crystal & system & functional & remark & standard deviation of the formation energy over sites, charge state +1 [eV] \\
\hline
substitutional fluorine impurity (F_O) in amorphous In-Ga-Zn-O of composition In:Ga:Zn = 2:1:2 & E$_{F}$ at the CBM, chemical potentials referenced to ½F$_{2}$ and ½O$_{2}$ & HSE06 & a learned potential made the glass; not checked against measurements; some sites trap no further electrons & 0.37 \\